HSE gives cubic MgSe in No. 217 a calculated lowest direct bandgap of 3.99 eV. As measured, MgSe (zincblende, F-43m) has a band gap of 4.0 eV.
r²SCAN predicts that LiLaTiO4 in P4/nmm has a calculated lowest direct bandgap of 2.93 eV.